Computed values

the cubic double perovskite Sr2AlTaO6(100) surface (against: InP) was studied in band alignment (HSE06, as a correction to r2SCAN), where its barrier for electrons from InP by HSE06 equals 3.54 eV, its barrier for holes from InP by HSE06 equals 0.34 eV and its limiting barrier from InP by HSE06 equals 0.34 eV.

Within band alignment (HSE06, as a correction to r2SCAN), the AcAlO3(211) surface (Pm-3m, no. 221) (against: InP) is found to have a barrier for electrons from InP by HSE06 of 2.74 eV, a barrier for holes from InP by HSE06 of 1.49 eV and a limiting barrier from InP by HSE06 of 1.49 eV.